Calculated properties

crystal & space group & case & theory & remark & result \\
\hline
OH-terminated amorphous InGaZnO$_{4}$ (6.9 OH nm⁻²) & - & band of the Ga-O stretch of OH bonded to Ga (one mode per cell) at the reacting site before the step O-Si(SiCl3)Cl2* + H2O → O-Si(SiCl3)Cl(OH)* + HCl (earlier: Si2Cl6 binds at O-H and loses Cl as HCl; SiCl3 = trichlorosilyl), slab model with a cell area of 1.2 nm² & PBEsol & not checked against measurements; one small patch, and a learned potential made the glass & per-cell infrared absorption intensity for light polarized normal to the surface 4.8 km/mol \\
substrate-free Hf$_{0.5}$Zr$_{0.5}$O$_{2}$ film 6 cation layers thick, cut parallel to the (-111) plane of the monoclinic P21/c crystal & - & Lu-doped on Hf sites, 2 Lu and 1 O vacancy per 44 Å² cell, Hf and Zr alternating by plane, bare, dopants in the second cation layer & r2SCAN on r2SCAN+rVV10 geometries & the same calculation in r2SCAN+rVV10 missed its lab check; includes a move of the O vacancy to the surface & ΔE$_{seg}$(Lu) relative to the middle of the film, < 0 if favorable -0.495 eV per Lu \\
metathesis reaction Ir(CH$_{3}$)$_{3}$F$_{3}$ + Al(CH$_{3}$)$_{3}$ → Ir(CH$_{3}$)$_{4}$F$_{2}$ + Al(CH$_{3}$)$_{2}$F in the gas phase & - & - & ωB97X-D3(BJ) & - & length of the first reactant's iridium–fluorine bond undergoing reaction 1.91 Å; Mayer bond order (MBO) of the reactive Ir–F bond in the first reactant 0.80; Ir Hirshfeld charge (first reactant) 0.53 e; second reactant's reacting Al–C bond length 1.96 Å; Mayer bond order of the reacting Al-C bond in the second reactant 1.05; Al Hirshfeld charge (reactant 2) 0.59 e \\
amorphous gallium-zinc oxide (1:5 Ga:Zn) & - & O atom (neighbours Ga at 1.86 Å (which has 4 O), Zn at 2.00 Å (4 O), Zn at 2.01 Å (4 O), Zn at 2.16 Å (4 O)), undefected host, quenched structure no. 3, broadening width 1 eV, energies corrected to reproduce the experimental peak in ZnO & r2SCAN with half a core hole & not checked against measurements; a learned potential made the glass & peak absorption cross section at the oxygen K edge (1st peak out of 3) 0.99 Mb; O K-edge absorption cross section at the 2nd of 3 peaks 1.15 Mb; σ$_{abs}$ at the 3rd of 3 O K-edge peaks 0.70 Mb \\
cleavage of one H atom from adsorbed SiH$_{3}$Br to form SiH$_{2}$Br* and H* on the Sc/Si termination of ScSi(010) (axes chosen so that c < a < b) & - & - & optB88-vdW//rev-vdW-DF2 & not checked against measurements; a bond is so stretched that an adsorbate may be little more than its pieces & ΔE$_{rxn}$ (species adsorbed separately) -0.68 eV \\
2H-WSe$_{2}$ & - & Ta-P pair (Ta$_{\mathrm{W}}$–P$_{\mathrm{Se}}$), 2H polytype, at the measured lattice, charge 0, Cs symmetry, local vibrational mode: the 3rd highest of 3, mainly a stretch of Ta-P & PBEsol & - & ν$_{harm}$ 344 1/cm \\
tetragonal Ta$_{4}$N$_{3}$ & I4/mmm, #139 & Y dopant on a Ta site (Y$_{\mathrm{Ta}}$), rocksalt superstructure with ordered vacancies, minimum over the inequivalent sites & PBEsol on r2SCAN geometries & not checked against measurements & Y impurity formation energy, referenced to bulk Y and bulk Ta -0.62 eV \\
hexagonal MoP & P-6m2, #187 & Ni diffusion by exchange with a vacancy, substituting for Mo, as a complex with a vacant Mo site & RPBE on r2SCAN geometries & not checked against measurements & vacancy–solute binding energy, positive for attraction 0.12 eV \\
4H-SiC & - & F-Ga pair (F$_{\mathrm{i}}$–Ga$_{\mathrm{Si}}$), 4H polytype, charge -1, spin 1/2, on the hexagonal site of Si, about C1 symmetry, nucleus: Si with 4 C at 1.83 to 1.89 Å, 1.83 Å from the atom with the most spin, mean of 2 alike & HSE06 & this charge is never the stable one; the isotropic part lacks core polarization & ²⁹Si principal hyperfine coupling constant (smallest in magnitude) 27.6 MHz; middle principal silicon-29 HFC value by magnitude 29.6 MHz; silicon-29 hyperfine interaction along the principal axis of strongest coupling 31.5 MHz \\
a bilayer of boron phosphide on WSSe (Se-W-S from the bottom) in AbA Cb stacking & - & sites lettered from the bottom, anions in capitals, strained to a common lattice & r2SCAN+rVV10 & not checked against measurements & stacking energy relative to AbA Ba -24.50 meV per unit cell; spacing of the atomic planes bounding the van der Waals gap 3.375 Å; Δφ (electrostatic potential in vacuum, above minus below) -526.1 mV; rigid-layer shear (C) mode frequency 27.3 1/cm; rigid-layer compressional mode frequency 53.9 1/cm; transferred electron density Δn (bottom layer → top layer) -7.96 ×10¹² cm⁻² \\
amorphous indium-zinc oxide (1:2 In:Zn) & - & O atom (neighbours Zn at 1.99 Å (which has 4 O), Zn at 2.07 Å (4 O), In at 2.10 Å (5 O), In at 2.11 Å (5 O)), undefected host, quenched structure no. 6, broadening width 1 eV, energies corrected to reproduce the experimental peak in ZnO & r2SCAN with a full core hole & not checked against measurements; a learned potential made the glass & peak absorption cross section at the oxygen K edge (1st peak out of 3) 0.91 Mb; O K-edge absorption cross section at the 2nd of 3 peaks 0.74 Mb; σ$_{abs}$ at the 3rd of 3 O K-edge peaks 0.79 Mb \\
cubic Co & Fm-3m, #225 & free-standing wire, 1 nm across and running along [100],, periodic cell containing 26 atoms & r2SCAN on rescaled PBEsol geometries & not checked against measurements & energy per atom relative to the bulk crystal at 0 K 0.751 eV/atom; (E − E$_{bulk}$)/A at 0 K (A the nominal surface area) 2.80 J/m2 \\
cubic (zinc-blende) ZnS(110) with a 1:1 H$_{2}$S:top-layer Zn ratio, one third of the H$_{2}$S split to SH + H & - & In atom (in C2H6In; bonded to 2 C, and to 2 S of the surface) of the adsorbed product of the step S-H* + InMe3 → S-InMe2* + CH4, θ = 0.82 nm⁻² & r2SCAN+rVV10 & the surface is metastable, as it has a lower form; the product may have lower forms & r(In-C) 2.15 Å; In–S(surf) bond length 2.62 Å; height z (z = 0 at the top heavy atom of the adsorbate-free surface) 1.6 Å \\
gas-phase dissociation SbH2(OtBu) → SbH(OtBu) + H & - & - & PBE0-D3(BJ)//ωB97X-D3(BJ) & not checked against measurements & bond dissociation energy D_0 2.60 eV \\
Nb cluster of 6 atoms on β-Si$_{3}$N$_{4}$(10-10) carrying 4.5 NH$_{2}$/nm² and 4.5 NH/nm² & - & unreacted with the surface & PBEsol & the same calculation in r2SCAN+rVV10 missed its lab check; may include a change of the surface itself; rests on an intact structure that is metastable against reacting with the surface; the flat form isn't level & energy difference between heaped or upright and flat-lying structures (former minus latter) -1.91 eV \\
GeSe glass & - & reaction Ge-Se + HF → Ge-F + H-Se of one molecule with one Ge-Se bond, one bond selected for low E$_{product}$, r = 2.4 Å, θ(Ge–Se–Ge) = 94°, nearest neighbors of attacked Ge: 4 Se, of leaving Se: 2 Ge & PBE0-D3(BJ) on r2SCAN+rVV10 geometries & not checked against measurements; a learned potential made the glass & energy of the molecular precursor state relative to the gas-phase molecule plus the empty glass -0.11 eV \\
zinc-blende GaAs & - & vacancy-Te pair (V$_{\mathrm{As}}$–Te$_{\mathrm{As}}$), overall spin moment 1 μB when the defect charge is +1, 0 μB when it is 0 & HISS & one charge is never the lowest (negative U) & generalized coordinate change ΔQ, charge states +1/0 10.36 amu^½ Å; largest shift in atomic position between the relaxed +1 and 0 charge states 0.90 Å \\
gaseous TiCp(OMe) & - & name: (cyclopentadienyl)(methoxo)titanium & binary-encounter-Bethe (BEB) theory on G0W0 levels//ωB97X-D3(BJ) & not checked against measurements & Maxwell-averaged electron ionisation rate coefficient ⟨σv⟩ at T$_{e}$ = 2 eV 1.4e-15 m³/s; Maxwell-averaged electron ionisation rate coefficient ⟨σv⟩ at T$_{e}$ = 3 eV 7.5e-15 m³/s; Maxwell-averaged electron ionisation rate coefficient ⟨σv⟩ at T$_{e}$ = 5 eV 3.7e-14 m³/s; Maxwell-averaged electron ionisation rate coefficient ⟨σv⟩ at T$_{e}$ = 10 eV 1.6e-13 m³/s \\
Ge(100)-(2×1) with 0.5 ML SH and 0.5 ML H (one of each on every dimer, SH all on one side of the row) & - & band of the symmetric Si-C stretch of CH3 bonded to Si (one mode per cell) at the reacting site after the step S-H* + SiMe3(NMe2) → S-SiMe3* + HNMe2, slab model with a cell area of 1.3 nm² & PBEsol & the product may have lower forms & ν̃_harm 618 1/cm \\
cubic Si & Fd-3m, #227 & Si-site Tl impurity at the 30-degree Shockley partial dislocation, Burgers vector 1/6⟨112⟩, line along ⟨110⟩, glide plane (111), core structure: glide set, with its core atoms paired along the line, one defect per 15.4 Å of line & HSE06 on r2SCAN geometries & the same calculation in r2SCAN missed its lab check & dislocation binding energy for a Fermi level 0.16 eV above the valence band maximum, positive if attractive 0.84 eV; dislocation binding energy for a Fermi level 1.11 eV above the valence band maximum, positive if attractive 0.53 eV \\
the aqueous equilibrium [Ce(H2O)8]³⁺ + C6H15NO3 ⇌ [Ce(C6H15NO3)(H2O)5]³⁺ + 3 H2O & - & ligand, in any protonation state: triethanolamine & r2SCAN-D4/SMD//B3LYP-D4 with 12 explicit outer waters & the same calculation in ωB97M-V/SMD missed its lab check; the method's mean absolute error on like measurements is 2.9 log units; Ce's f orbital was held fixed, which can move it by several kJ/mol & log stability constant (log₁₀ K) at 25 °C 5.1 \\
a-SiO$_{2}$ at a surface coverage of 4.1 OH/nm² & - & reaction O-H* + O-Ga(NMe2)2* → (O)2Ga(NMe2)* + HNMe2 (later ligand exchange; following O-H* + Ga(NMe2)3 → O-Ga(NMe2)2* + HNMe2; the grafted Ga is bonded to one O and one OH of the surface), computational cell spanning 1.45 nm^2 & HSE06-D3(BJ)//r2SCAN+rVV10 with a ωB97M-V cluster correction & r2SCAN+rVV10 missed its lab check on barriers; one patch of a glass that a learned potential made; the starting surface has a lower form & activation energy measured from the first image of the path 0.05 eV; backward activation energy from the adsorbed product complex 0.14 eV \\
sinoite (Si$_{2}$N$_{2}$O) & - & Cu dopant on a Si site (Cu$_{\mathrm{Si}}$), overall spin moment 1 μB when the defect charge is -2, 0 μB when it is -3 & HSE06 & such values missed their lab check & relaxation energy in charge state -2, from the equilibrium geometry of charge state -3 0.88 eV; HR factor, q = -2, starting at the q = -3 geometry 20; effective phonon frequency ħΩ for charge state -2 in the -2/-3 configuration coordinate diagram 35 meV; relaxation energy in charge state -3, from the equilibrium geometry of charge state -2 0.74 eV; HR factor, q = -3, starting at the q = -2 geometry 19; effective phonon frequency ħΩ for charge state -3 in the -2/-3 configuration coordinate diagram 30 meV \\
rock-salt MgO with 2 Zr for Mg and 4 Li for Mg in 16 formula units & - & lowest arrangement found, stress-free, space group C2/m, pseudocubic axes a ≤ b ≤ c, single domain at 0 K and fixed strain & PBEsol & not checked against measurements; r2SCAN+rVV10 misses the rise in permittivity seen in real (Be,Mg)O films & large-signal ε$_{r}$ (E ∥ a, ±1 MV/cm) 14.6; polarization change ΔP along a under an applied field of 1 MV/cm 1.20 μC/cm2; W$_{st}$ (1 MV/cm, E ∥ a) 0.60 J/cm³ \\
amorphous La2Si2O7 & - & one triplet O2 molecule, at one cell's lowest site, centred 2.32 Å from the nearest atom of the undisturbed glass, closest contact O to O 2.76 Å & r2SCAN on r2SCAN+rVV10 geometries & not checked against measurements; a learned potential made the glass; bonds of the glass change; the search can miss sites where the gas takes an electron or reacts & solution energy (relative to the free gas, negative if bound) 0.41 eV \\
reaction Cu(CF3C(O)CC(CF3)O)(cod)* → Cu(cod)* + CF3C(O)CC(CF3)O* on Cu(111) & - & cod: 1,5-cyclooctadiene & harmonic transition-state theory on RPBE//rev-vdW-DF2 & no saddle, as the path falls straight to the products & log10 of the rate constant of the forward reaction in s⁻¹ at 200 °C 10.5; log10 of the rate constant of the forward reaction in s⁻¹ at 300 °C 10.8; log10 of the rate constant of the forward reaction in s⁻¹ at 400 °C 11.0 \\
Re ad-cluster of 5 atoms on a freestanding MoS$_{2}$ sheet one layer thick, lacking one in 16 of its top S atoms & - & most stable flat-lying geometry & r2SCAN+rVV10 & the flat form isn't level & d$_{min}$(Re-Re) in the cluster 2.30 Å; shortest bond length to surface S 2.26 Å; Bader net charge on the supported cluster (positive = electron-deficient) 1.20 e; Hirshfeld net spin population N↑ − N↓ of the cluster 0.8 μB; adhesion energy of the cluster to the support, without cluster relaxation energy (positive = attractive) 8.61 eV \\
Ru2Al3 & I4/mmm & free-standing 1.09 nm thick (110) film, 5 atomic layers, 300 K, current along [1-1-1] & PBEsol on rescaled r2SCAN geometries & not checked against measurements & ballistic conductance per unit width for a Fermi level shift of -0.2 eV 4.71 G₀/nm; ballistic conductance per unit width for a Fermi level shift of -0.1 eV 4.76 G₀/nm; ballistic conductance per unit width for a Fermi level shift of +0.1 eV 5.38 G₀/nm; ballistic conductance per unit width for a Fermi level shift of +0.2 eV 5.60 G₀/nm \\
tetragonal TaAl$_{3}$ & I4/mmm, #139 & D0₂₂ type, tensile loading along [001] superimposed on 8 GPa hydrostatic pressure held fixed, remaining stresses relaxed, stress and strain referred to the pressurized reference state & r2SCAN & - & ε$_{trans}$ (⊥ load, ⊥ [100]) at ε$_{axial}$ = +15% -1.7 % \\
amorphous La2Hf2O7 & - & reaction Hf-O + H2O → Hf-OH + H-O of one molecule with one Hf-O bond, at one 2.27 Å bond picked as typical, with the attacked Hf bonded to 6 O, and the leaving O to 2 Hf and 2 La at angles of 90°, 97° and 171° to the bond, in the product & r2SCAN+rVV10 & a learned potential made the glass; other bonds change too; the molecule falls apart with no barrier & Hf···O separation of the attacked centre and the leaving atom 3.09 Å; interatomic distance from the attacked Hf center to the O of the reacting molecule 2.22 Å; O(molecule)–H(transferred) distance 2.26 Å; O···H distance (leaving atom to transferred atom) 1.01 Å \\
regular Si-Si bond with added H and OH near the interface of Si4O5N2 on Si(001) & - & a-Si$_{4}$O$_{5}$N$_{2}$ side of interface 2, d = 0.1 Å & HSE06 & one site in one model; a metastable level; a lower structure may be missing; its depth differs with its charge; this method missed its lab check & defect level (+2/+1) above E$_{V}$ of silicon 0.09 eV \\
elementary step Ti(CH$_{3}$)Cl$_{3}$* + AlH$_{2}$* → Ti(CH$_{3}$)Cl$_{2}$* + AlH$_{2}$Cl* on Al-terminated Al$_{3}$Ti(110) & - & - & optB88-vdW//rev-vdW-DF2 & this method puts whole depositions too far uphill & ΔE$_{rxn}$ (species adsorbed separately) 0.09 eV \\